{"formula": "amorphous HfO2 surface with an OH density of 6.7 nm⁻²", "case": "reaction O-H* + HfCl4 → O-HfCl3* + HCl at a full inhibitor layer of butyltrihydroxysilane (bound by Si(nBu)(OH)3 + OH* → SiC4H11O3* + H2O; 4.2 per nm²), less one molecule per cell,, surface cell area 1.19 nm²", "xc": "optB88-vdW//r²SCAN+rVV10", "remark": "not checked against measurements; from a constrained structure, not a true saddle; one patch of a glass that a learned potential made; the reference layer relaxed to a lower form", "transition-state energy (relative to the separated reactants) [eV]": -0.31, "activation barrier (from the adsorbed state) [eV]": 1.32, "shift of the transition-state energy by the inhibitor (inhibited less uninhibited surface, each at its best site) [eV]": 1.18}
{"formula": "bare (110) face of tungsten", "case": "reaction [C4H9S]* + HfCp2Me2 → Me* + [C4H9S]Hf(C5H5)2Me (HfCp2Me2 = bis(cyclopentadienyl)dimethylhafnium) at a full inhibitor layer of butanethiol (bound by BuSH → C4H9S* + ½ H2; 6.1 per nm²), less one molecule per cell,, surface cell area 1.48 nm²", "xc": "r²SCAN+rVV10", "remark": "not checked against measurements; from a constrained structure, not a true saddle; the reference layer relaxed to a lower form", "transition-state energy (relative to the separated reactants) [eV]": 4.27, "activation barrier (from the adsorbed state) [eV]": 4.85}
{"formula": "bare (0001) face of ruthenium", "case": "reaction CCTBA → C12H9Co2O6* + H* (by C-H scission; CCTBA = dicobalt hexacarbonyl tert-butylacetylene) at a full inhibitor layer of aniline (bound by aniline → C6H6N* + ½ H2; 1.9 per nm²), surface cell area 1.57 nm²", "xc": "optB88-vdW//r²SCAN+rVV10", "remark": "not checked against measurements; other bonds change too; the inhibitors move aside, over an unknown barrier; the top may be a constrained point on the way into the layer", "transition-state energy (relative to the separated reactants) [eV]": -0.77, "shift of the transition-state energy by the inhibitor (inhibited less uninhibited surface, each at its best site) [eV]": 4.80}
{"formula": "bare (111) face of copper", "case": "reaction Ir(MeCp)(chd) → C12H14Ir* + H* (by C-H scission; Ir(MeCp)(chd) = (1,3-cyclohexadiene)(methylcyclopentadienyl)iridium) at a full inhibitor layer of aniline (bound by aniline → C6H6N* + ½ H2; 5.4 per nm²), less one molecule per cell,, surface cell area 1.48 nm²", "xc": "r²SCAN+rVV10", "remark": "not checked against measurements", "transition-state energy (relative to the separated reactants) [eV]": 2.13, "activation barrier (from the adsorbed state) [eV]": 2.77, "shift of the transition-state energy by the inhibitor (inhibited less uninhibited surface, each at its best site) [eV]": 2.01, "reaction energy (from the separated reactants to the adsorbed products) [eV]": 1.66}